Computed values

inward migration of F at the N-terminated (101̄1) surface of ε-TaN, θ_F = 4.8 nm⁻² (4 atoms/cell), least-bound atom, IS: lowest subsurface minimum at depth ≤ 2.15 Å, FS: lowest minimum at depth 2.15–4.3 Å, rest of the adlayer still adsorbed
functional: rev-vdW-DF2
remark: not checked against measurements; metastable, as a structure with a displaced host atom lies lower; the saddle leads to a state with a displaced host atom; not the effective barrier, as the route passes a lower minimum that would trap the atom
transition-state energy relative to the initial state, excluding zero-point energy: 0.81 eV

outward hopping of N at the Si termination of PtSi(011), in the b < a < c setting, N surface density 1.3 atoms/nm², from the most stable site in the top 2.37 Å to the most stable adsorbed site
functional: r2SCAN+rVV10 on rescaled rev-vdW-DF2 geometries
remark: not checked against measurements; a whole plane shifted sideways, so it may depend on the slab's size; the saddle leads to a state with a displaced host atom; not the effective barrier, as the route passes a lower minimum that would trap the atom
transition-state energy relative to the initial state, excluding zero-point energy: 1.55 eV

inward diffusion of F at the Co/Si-terminated CoSi2(110) surface, 1.2 F atoms/nm², from its most stable site up to 2.15 Å deep to that 2.15 to 4.3 Å deep
functional: r2SCAN+rVV10 on rescaled rev-vdW-DF2 geometries
remark: not checked against measurements; not the effective barrier, as the route passes a lower minimum that would trap the atom
transition-state energy relative to the initial state, excluding zero-point energy: 0.24 eV

F diffusion into the Si-terminated C54-TiSi₂(111) surface, axes a < b < c, 1.5 F atoms/nm², from its most stable site up to 2.15 Å deep to that 2.15 to 4.3 Å deep
functional: BEEF-vdW on rescaled rev-vdW-DF2 geometries
remark: not checked against measurements; the clean surface is partly reconstructed; a lower route may have been missed; not the effective barrier, as the route passes a lower minimum that would trap the atom
transition-state energy relative to the initial state, excluding zero-point energy: 0.65 eV

outward hopping of F at the Si termination of NiSi₂(111), 9.8 at./nm² of adsorbed F (5 per simulation cell), weakest-bound atom migrating from the deeper (2.58–5.16 Å) to the shallower (≤ 2.58 Å) subsurface region, most stable site in each, others as surface spectators
functional: RPBE on rescaled rev-vdW-DF2 geometries
remark: not checked against measurements; a whole plane shifted sideways, so it may depend on the slab's size; not the effective barrier, as the route passes a lower minimum that would trap the atom
transition-state energy relative to the initial state, excluding zero-point energy: 0.47 eV

S diffusion into the Si/Ti-terminated TiSi(210) surface, axes b < c < a, 1.0 S atoms/nm², from its most stable site up to 2.15 Å deep to that 2.15 to 4.3 Å deep
functional: RPBE on rescaled rev-vdW-DF2 geometries
remark: not checked against measurements; metastable, as a structure with a displaced host atom lies over 1 eV lower; the saddle leads to a state with a displaced host atom; not the effective barrier, as the route passes a lower minimum that would trap the atom
transition-state energy relative to the initial state, excluding zero-point energy: 1.10 eV

outward hopping of N at the Al termination of RuAl(100), 9.8 at./nm² of adsorbed N (7 per simulation cell), weakest-bound atom migrating from the deeper (2.15–4.3 Å) to the shallower (≤ 2.15 Å) subsurface region, most stable site in each, others as surface spectators
functional: r2SCAN+rVV10 on rescaled rev-vdW-DF2 geometries
remark: not checked against measurements; the saddle leads to a state with another adatom moved; not the effective barrier, as the route passes a lower minimum that would trap the atom
transition-state energy relative to the initial state, excluding zero-point energy: 2.03 eV

inward hopping of F at the Pd (111) facet, F_ads → F_sub for the weakest-bound of 6 adatoms per cell (10.1 atoms nm⁻²), minimum-energy sites, subsurface site taken within the first 2.15 Å, coadsorbates staying on the surface
functional: RPBE on rescaled rev-vdW-DF2 geometries
remark: not checked against measurements; metastable, as a structure with a displaced host atom lies lower; the saddle leads to a state with a displaced host atom; not the effective barrier, as the route passes a lower minimum that would trap the atom
transition-state energy relative to the initial state, excluding zero-point energy: 0.46 eV

outward hopping of C at the Al termination of NiAl(100), absorbed C (up to 2.15 Å deep) to adsorbed, each in its lowest-energy site, 1.5 atoms/nm²
functional: rev-vdW-DF2
remark: not checked against measurements; a host atom moved far off its site; metastable, as a structure with a displaced host atom lies lower; a lower minimum on the inner side makes the barrier from there higher; the saddle leads to a state with a displaced host atom; not the effective barrier, as the route passes a lower minimum that would trap the atom
transition-state energy relative to the initial state, excluding zero-point energy: 0.00 eV

outward O diffusion at the Al-terminated (110) facet of γ-TiAl, indices of the four-atom cell, the most weakly bound atom of an adsorbed layer of 4.4 O atoms/nm² (3 per cell), with the others left on the surface, from its most stable site 2.15 to 5 Å deep to that up to 2.15 Å deep
functional: rev-vdW-DF2
remark: not checked against measurements; the shallow and deep sites lie at nearly one depth; not the effective barrier, as the route passes a lower minimum that would trap the atom
transition-state energy relative to the initial state, excluding zero-point energy: 0.97 eV

inward hopping of O at the W (110) facet, θ_O = 10.5 nm⁻² (6 atoms/cell), least-bound atom, IS: lowest subsurface minimum at depth ≤ 2.15 Å, FS: lowest minimum at depth 2.15–4.3 Å, rest of the adlayer still adsorbed
functional: rev-vdW-DF2
remark: not checked against measurements; not the effective barrier, as the route passes a lower minimum that would trap the atom
transition-state energy relative to the initial state, excluding zero-point energy: 1.45 eV

O diffusion from a deeper to a shallower site at Ni/Si-terminated NiSi(010), in the b < a < c setting, the least strongly adsorbed atom of 5.2 O atoms/nm² (3 atoms/cell), the others still on the surface, from the most stable site 2.15 to 4.3 Å below the surface to the most stable site in the top 2.15 Å
functional: rev-vdW-DF2
remark: not checked against measurements; metastable, as a structure with a displaced host atom lies lower; a whole plane shifted sideways, so it may depend on the slab's size; the saddle leads to a state with a displaced host atom; not the effective barrier, as the route passes a lower minimum that would trap the atom
transition-state energy relative to the initial state, excluding zero-point energy: 0.51 eV

N diffusion into the Co/Si-terminated CoSi(100) surface, N_ads → N_sub for the weakest-bound of 8 adatoms per cell (10.3 atoms nm⁻²), minimum-energy sites, subsurface site taken within the first 2.15 Å, coadsorbates staying on the surface
functional: r2SCAN+rVV10 on rescaled rev-vdW-DF2 geometries
remark: not checked against measurements; the slab may have a lower magnetic state; metastable, as a structure with another adatom moved lies over 1 eV lower; a whole plane shifted sideways, so it may depend on the slab's size; the saddle leads to a state with a displaced host atom; not the effective barrier, as the route passes a lower minimum that would trap the atom
transition-state energy relative to the initial state, excluding zero-point energy: 0.15 eV

outward nitrogen transport at the (100)-oriented molybdenum surface, 10.1 at./nm² of adsorbed N (8 per simulation cell), weakest-bound atom migrating from the deeper (2.15–4.3 Å) to the shallower (≤ 2.15 Å) subsurface region, most stable site in each, others as surface spectators
functional: r2SCAN+rVV10 on rescaled rev-vdW-DF2 geometries
remark: not checked against measurements; not the effective barrier, as the route passes a lower minimum that would trap the atom
transition-state energy relative to the initial state, excluding zero-point energy: 1.23 eV

inward hopping of N at the Si termination of tetragonal WSi₂(112), θ_N = 4.8 nm⁻² (4 atoms/cell), least-bound atom, IS: lowest subsurface minimum at depth ≤ 2.15 Å, FS: lowest minimum at depth 2.15–4.3 Å, rest of the adlayer still adsorbed
functional: BEEF-vdW on rescaled rev-vdW-DF2 geometries
remark: not checked against measurements; not the effective barrier, as the route passes a lower minimum that would trap the atom
transition-state energy relative to the initial state, excluding zero-point energy: 1.98 eV

outward hopping of P at the Al termination of Al₃Ti(110), absorbed P (up to 2.15 Å deep) to adsorbed, each in its lowest-energy site, 1.4 atoms/nm²
functional: r2SCAN+rVV10 on rescaled rev-vdW-DF2 geometries
remark: not checked against measurements; a host atom moved far off its site; metastable, as a structure with a displaced host atom lies over 1 eV lower; the saddle leads to a state with a displaced host atom; not the effective barrier, as the route passes a lower minimum that would trap the atom
transition-state energy relative to the initial state, excluding zero-point energy: 0.24 eV

outward fluorine transport at the (0001)-oriented ruthenium surface, the most weakly bound atom of an adsorbed layer of 5.2 F atoms/nm² (3 per cell), with the others left on the surface, from its most stable site 2.15 to 4.3 Å deep to that on the surface
functional: rev-vdW-DF2
remark: not checked against measurements; metastable, as a structure with a displaced host atom lies lower; the saddle leads to a state with a displaced host atom; the saddle leads to a state with another adatom moved; not the effective barrier, as the route passes a lower minimum that would trap the atom
transition-state energy relative to the initial state, excluding zero-point energy: 1.48 eV

inward diffusion of O at the ferromagnetic Ni(111) surface, the most weakly bound atom of an adsorbed layer of 4.2 O atoms/nm² (2 per cell), with the others left on the surface, from its most stable site up to 2.15 Å deep to that 2.15 to 4.3 Å deep
functional: r2SCAN+rVV10 on rescaled rev-vdW-DF2 geometries
remark: not checked against measurements; not the effective barrier, as the route passes a lower minimum that would trap the atom
transition-state energy relative to the initial state, excluding zero-point energy: 1.28 eV

outward migration of N at the tetragonal MoSi₂(110) surface with mixed Mo/Si termination, N adlayer at 5.6 at./nm² (3 at./cell), only the most weakly held atom starting below the surface, from its energetically preferred site within a depth of 2.15 Å to its preferred surface site
functional: rev-vdW-DF2
remark: not checked against measurements; metastable, as a structure with another adatom moved lies lower; the saddle leads to a state with another adatom moved; not the effective barrier, as the route passes a lower minimum that would trap the atom
transition-state energy relative to the initial state, excluding zero-point energy: 0.05 eV